Computed values

Q: What does r2SCAN+rVV10 give for a rearranged form of fluorinated α-Al2O3(1-102), with terminal F and bridging F, after adsorbing 4.9 HF per nm² (1.22 nm² cell) (remark: a rebuilt layer, which a real surface needn't reach; from a provisional projection)?
A: The mean H-O ICOHP for added H bonded to 1 O is -9.16 eV and the mean ICOBI per H–O bond, added H with 1 O neighbours is 0.76.

Q: What does r2SCAN+rVV10 give for a restructured bare (001) surface of monoclinic ZrO₂ following uptake of 2.8 HBr per nm² (in-plane supercell area: 1.07 nm2) (remark: a rebuilt layer, which a real surface needn't reach; from a provisional projection)?
A: The mean H-O ICOHP for added H bonded to 1 O is -9.21 eV and the mean ICOBI per H–O bond, added H with 1 O neighbours is 0.73.